First-principles data

When the (001) surface of Nb2Sn (I4/mmm) (18.1 Å film) is calculated with HISS, the workfunction is 3.7 eV.
When Ti2Fe3Sb2 (R3m) is calculated with PBEsol+DMFT, the largest lasting magnetic moment of any d shell in the paramagnetic regime is 0.115 μB and the highest instantaneous on-site magnetic moment of the d electrons is 1.619 μB.
When a (001)-oriented surface of tetragonal Zr₈Cu (I4/mmm) (slab thickness = 8.4 Å) is calculated with vdW-DF3-opt2, the workfunction is 3.8 eV.
When Sn2Cd2PbSeTe4 (Cmmm) is calculated with vdW-DF (remark: doubtful: it includes the strain energy of another functional's geometry), the mixing enthalpy with respect to I4/mmm Sn₂Pb₃SeTe₄ and I4/mmm Sn₂Cd₃SeTe₄ is 8.928 meV/atom.